When the (100) surface of ordered InAs0.2Sb0.8 (I-4, No. 82) (15.2 Å thick film) is calculated with HSE, the electron affinity is 3.45 eV.